Calculated properties

With MS-PBEl, we obtain for a neutral Cu vacancy (next to 6 Al and 6 Cu) in Ag2Cu2Al3 in R3m (28-atom cell) an electronic DOS in a window of about ±0.4 eV centered on the Fermi energy of 0.289 states/eV per atom.